{"formula": "Sr2LaInTe4", "sg": "P2/m", "xc": "mBEEF", "directional harmonic mean hole mass ⟨1/m_h*⟩⁻¹ [m0]": 0.449}
{"formula": "YNiIn", "sg": "P-62m, no. 189", "case": "+2% biaxial strain parallel to (10-10)", "xc": "r2SCAN meta-GGA", "density of states within about 0.2 eV of the Fermi energy [states/eV per atom]": 0.764, "mean in-plane stress σ_∥ (positive = tensile) [GPa]": 2.492}
{"formula": "WTe3", "sg": "Cmcm", "xc": "BEEF-vdW", "atomic volume [Å³/atom]": 27}
{"formula": "AlBrI2", "sg": "P-1, no. 2", "case": "at 2 GPa", "xc": "SCAN0", "calculated energy gap [eV]": 4.7}
{"formula": "B2 W0.5Mo0.5", "sg": "Pm-3m, no. 221", "case": "under biaxial strain of +2% in the (001) plane, other dimensions fixed", "xc": "SevenNet-0 (machine-learned potential)", "min. optical phonon freq. at Γ (imag. as negative) [cm-1]": 62.59}
{"formula": "GaMnIr2", "sg": "P4/mmm", "xc": "WC", "remark": "doubtful: it includes the strain energy of another functional's geometry", "heat of formation [eV/atom]": -0.3}
{"formula": "BaTiP2", "sg": "Cmcm, no. 63", "xc": "SCAN+rVV10", "atomic volume [Å³/atom]": 24}
{"formula": "C2N2O3", "sg": "Pnma, no. 62", "xc": "MS-PBEl", "calculated energy gap [eV]": 3.1}
{"formula": "La3TiO4Cl5", "sg": "Pnma, no. 62", "xc": "r2SCAN meta-GGA", "calculated smallest valence-to-conduction band gap at the same k-point [eV]": 3.954}
{"formula": "Sc2VAsO8", "sg": "Amm2, no. 38", "case": "under biaxial strain of +2.25% in the (001) plane, other dimensions fixed", "xc": "r2SCAN meta-GGA", "calculated smallest valence-to-conduction band gap at the same k-point [eV]": 3.540}
{"formula": "Hf3PtS8", "sg": "P-3m1, no. 164", "case": "fixed Hf3PtSe8 cell", "xc": "HSE06+D3(BJ)", "calculated smallest valence-to-conduction band gap at the same k-point [eV]": 2.087}
{"formula": "Rb2CuBr7", "sg": "I4/mmm, no. 139", "xc": "r2SCAN meta-GGA", "atomic volume [Å³/atom]": 34}
{"formula": "TiGa7", "sg": "Fm-3m, no. 225", "xc": "optB88-vdW", "atomic volume [Å³/atom]": 17}
{"formula": "YAuSi", "sg": "P6_3/mmc, no. 194", "xc": "PET-OMat-S (machine-learned potential)", "min. optical phonon freq. at Γ (imag. as negative) [cm-1]": -73.06}
{"formula": "In3TiSn2O6", "sg": "C2/m", "case": "C2/m order with 56% unlike pairs", "xc": "vdW-DF2", "remark": "doubtful: it includes the strain energy of another functional's geometry", "heat of formation [eV/atom]": -1.4}
{"formula": "RbMg4PAs2", "sg": "P4/mmm", "case": "on the lattice of CsMg4PAs2", "xc": "DFT (PBEsol)", "elastic stiffness coefficient c33 [GPa]": 36.08, "elastic stiffness coefficient c44 [GPa]": 4.32, "polycrystalline Poisson's ratio ν (Hill average)": 0.264}